Calculated properties

Sn3IrS8 [R-3m] | r²SCAN+rVV10 | layer work function: 6.73 eV | layer net moment: 1 μB per formula unit | layer thickness between outermost nuclei: 3.01 Å | layer strain when freed: -0.7 % | layer spacing in the crystal: 5.63 Å | shortest contact between layers: 3.42 Å